DFT results

| formula | theory | d$_{min}$(adatom–Ir) at the saddle point of the lowest-energy hopping path [Å] | height above the topmost atom of the clean surface at the saddle point of the lowest-barrier hop [Å] | atoms-in-molecules (AIM) charge at the saddle point of the minimum-barrier hop [e] | unsigned Hirshfeld spin moment of the adatom in the transition state for the easiest hop [μB] |
|---|---|---|---|---|---|
| Ti adatom on Ir(111) | r²SCAN+rVV10 | 2.29 | 1.82 | 1.33 | 0.00 |